First-principles data

- carborundum (SiC) [P6_3mc], O substituting for C at the C core of an intrinsic (vacancy-type) Frank partial, 4H polytype, b = 1/4[0001], line direction ⟨11-20⟩, fault plane (0001), lowest-energy core found, one defect every 12.3 Å along the line: HSE06 on r²SCAN geometries (remark: the same calculation in r2SCAN missed its lab check in Si) binding energy to the dislocation (positive = attractive) for a mid-gap Fermi level, charge state +1 at the core and +2 in the bulk 2.12 eV, E_b to the dislocation (q = +2, E_b > 0 attractive) 1.26 eV, E_b to the dislocation (q = +1, E_b > 0 attractive) 2.67 eV, E_b to the dislocation (q = 0, E_b > 0 attractive) 3.41 eV